Calculated properties

compound	symmetry	system	functional	γ_surf [J/m²]
CdAlSbTe (112̄0) surface	R3m	-	DFT-r2SCAN	0.41
Ni₄Au₂Si₇ (201̄) surface	C2/m	non-spin-polarized	DFT-r2SCAN	1.49